Calculated properties

[r2SCAN+rVV10] 1,3-dimethylimidazol-2-ylidene adsorbed on hydroxylated monoclinic ZrO2(-111), with 4.5 bridging OH per nm², molecular adsorption, coverage 0.75 nm⁻² (remark: a bond of the surface opens): shortest bond from adsorbate C to surface Zr = 2.49 Å, largest change in C-N bond length on adsorption = 0.011 Å
[scalar-relativistic PBE0] an isolated pair of neutral Zn and Se atoms, lowest electronic state found, relative to the separate atoms (remark: not checked against measurements): interaction energy (0.25 Å apart) = 10366.8 eV, interaction energy (0.3 Å apart) = 6831.5 eV, interaction energy (0.35 Å apart) = 4503.0 eV, interaction energy (0.4 Å apart) = 3094.3 eV, interaction energy (0.45 Å apart) = 2217.9 eV, interaction energy (0.5 Å apart) = 1619.8 eV
[r2SCAN on HSE06 geometries] polar orthorhombic HfO₂ in Pca2₁, vacancy–vacancy complex (Vac_O–Vac_O), charge +1, spin 1/2, on the O site with 3 Hf at a mean 2.10 Å and the O site with 4 Hf at a mean 2.18 Å, about C1 symmetry, nucleus: O with 3 Hf at 2.05 to 2.16 Å, 2.11 Å from the atom with the most spin (remark: the electron may be partly the host's own): quadrupole coupling eQVzz/h of ¹⁷O = 0.83 MHz, net spin on the atom (in its Voronoi cell) = 0.042 electrons
[optB86b-vdW] 4-layer MoSe₂ with AbA BcB CbC BaB stacking, registry given bottom first, anions in caps (remark: not checked against measurements): spacing between the facing atomic planes of layers 1 and 2 (from the bottom) = 3.166 Å, spacing between the facing atomic planes of layers 2 and 3 (from the bottom) = 3.174 Å, spacing between the facing atomic planes of layers 3 and 4 (from the bottom) = 3.167 Å
[rev-vdW-DF2] *BH₂N(C(CH₃)(NCH₃))(CH₃) → *Me-amd + *BH₂ over Rh(111), Me-amd: N,N'-dimethylacetamidinate: B-N distance in the transition state (breaking bond) = 2.25 Å, magnitude of the transition state's imaginary frequency (rigid slab) = 213 cm-1, net Bader charge on the adsorbate in the transition state = -0.11 e, zero-point correction to the forward barrier = -0.05 eV
[harmonic transition-state theory on rev-vdW-DF2] CH₂CH* dissociation to C₂H₂* + H* at the (111) surface of platinum (remark: this method missed its lab check on barriers): log10 of the forward rate constant in s⁻¹ (200 °C) = 6.0, log10 of the forward rate constant in s⁻¹ (300 °C) = 7.3, log10 of the forward rate constant in s⁻¹ (400 °C) = 8.2, log10 of the backward rate constant in s⁻¹ (300 °C, per site at unit coverages) = 5.7
[ωB97X-D3(BJ)] gaseous RuO2⁻, doublet, anion of: ruthenium dioxide: Hirshfeld charge on the Ru atom = 0.06 e, Hirshfeld charge on each O atom = -0.53 e, Hirshfeld spin population on the Ru atom = 0.92, Hirshfeld spin population on each O atom = 0.04
[r2SCAN-D4//ωB97X-D3(BJ)] the gas-phase ligand exchange Ni(CH2CHCH2)Cp + AlCl3 → NiCpCl + Al(CH2CHCH2)Cl2 (remark: not checked against measurements): reaction enthalpy at 298 K = 98.8 kJ/mol
[HSE06] YRhIn in P-62m, r2SCAN structure: mean Fermi velocity = 5.08 ×10⁵ m/s
[PBE0-D3(BJ)] gaseous SnH3(OMe): dipole moment = 1.41 D, HOMO energy = -7.53 eV, theoretical HOMO-LUMO gap = 6.99 eV, zero-point energy = 161.1 kJ/mol, standard entropy at 298 K = 322 J/(mol K), harmonic wavenumber of the strongest infrared band = 1932 cm-1
[r²SCAN] amorphous indium gallium zinc oxide with an atomic ratio of In:Ga:Zn = 2:1:1, O atom (bonded to 3 In and 1 Ga; 3.67 Å from the defect) at interstitial H (charge -1; as H on metal; nearest metals In at 1.8 Å, In at 1.9 Å, Ga at 2.8 Å, In at 3.4 Å and Ga at 3.5 Å) (remark: not checked against measurements; a learned potential made the glass; usually not the lowest form at this charge; without the cell's charged background, about 0.2 eV higher per unit of positive charge; with the core hole its sign may differ): initial-state O 1s binding-energy shift (relative to its element's mean in the defect-free film) = 0.22 eV, initial-state O 1s binding-energy shift (relative to the same atom without the defect) = 0.02 eV
[r²SCAN] a-InGaZnO₄ obtained at a quenching rate of 270 K ps⁻¹, 12 O atoms (those within 4 Å of the defect) at an O vacancy holding one H (charge +1; as H on metal; the missing O was bonded to 1 In, 1 Ga and 1 Zn; nearest metals Ga at 1.8 Å, Zn at 1.9 Å, In at 2.2 Å, Zn at 3.2 Å and Ga at 3.2 Å) (remark: not checked against measurements; a learned potential made the glass; without the cell's charged background, about 0.2 eV higher per unit of positive charge): mean initial-state O 1s binding-energy shift (relative to the same atoms without the defect) = 0.19 eV
[r2SCAN with semicore states] In-Ga-O in the amorphous phase (In:Ga at. ratio 2:1), O atom (bonded to 4 In at 2.16 to 2.27 Å), pristine structure from quench run 1 (remark: such values missed their lab check; a learned potential made the glass): quadrupole coupling C_Q of ¹⁷O = 3.11 MHz
[PBE0-D3(BJ)] gaseous [TiF4]2: dipole moment = 0.01 D, HOMO energy = -12.46 eV, theoretical HOMO-LUMO gap = 8.76 eV, zero-point energy = 53.8 kJ/mol, standard entropy at 298 K = 467 J/(mol K), harmonic wavenumber of the strongest infrared band = 822 cm-1
[r2SCAN+rVV10] layered hexagonal (held flat) AlN with Ca on 25% of the cation sites and Hf on 25% of the cation sites, stress-free, one quasi-random Al24Ca12Hf12N48 cell: effective coordination number of N = 3.9, mean bond length of N = 2.052 Å
[PBEsol on HSE06 geometries] β-Si₃N₄, titanium in an interstitial position, charge +1, spin 3/2, about S6 symmetry, nucleus: Si with 4 N at 1.71 to 1.76 Å, 2.82 Å from the atom with the most spin, mean of 6 alike (remark: the isotropic part lacks core polarization): isotropic ²⁹Si hyperfine coupling a = -1.11 MHz, axial ²⁹Si hyperfine coupling b (A∥ = a + 2b) = -0.94 MHz